{"compound": "amorphous AlOF", "system": "ligand transfer F* + HI → I* + HF, which hands I to a top Al atom (originally bonded to 4 F and 2 O), 1.39 nm² cell", "method": "r2SCAN+rVV10", "remark": "one site of one small amorphous model; the starting site has a lower form", "length of the new I-Al bond in the product [Å]": 2.98}